| compound | symmetry | case | theory | remark | result |
|---|---|---|---|---|---|
| hP12-tungsten diboride | P6_3/mmc | neutral boron vacancy (site 3 of 3), boron-rich, 48 atoms/cell | r²SCAN+rVV10 | doubtful: it includes the strain energy of another functional's geometry | defect formation energy -0.06 eV |
| lead zirconate titanate 50/50 (Pb2ZrTiO6) | Pmm2 | neutral oxygen vacancy (next to 2 Zr), 30-atom cell, μ_i = μ_i(pure element) | revTPSS | doubtful: it includes the strain energy of another functional's geometry | defect formation energy 5.08 eV |
| (1 0 0)-oriented TaTiGe2Si2 surface | C2 | 4.3 Å thin film | GGA-PBE | doubtful: it includes the strain energy of another functional's geometry | E_surf 1.43 J m⁻² |
| AlZnScO4 | R3m | - | revPBE | doubtful: it includes the strain energy of another functional's geometry | formation energy from the elements -2.64 eV per atom |